When P substituting for As (5-fold site) in HfZrAs3Se [Cmm2] (under +3% of biaxial strain in the (110) plane (on the ordered crystal's own axes), 1 in 12) is calculated with PBE, the density of states within about 0.4 eV of the Fermi level is 0.222 states/eV per atom.